1. Sc2MnRh5B2 (P4/mbm): r²SCAN (remark: the magnetic order is undecided) magnetic moment per atom 0.42 μB/atom
2. KNb(CN)3 (P-3m1): r²SCAN E_form -0.02 eV/atom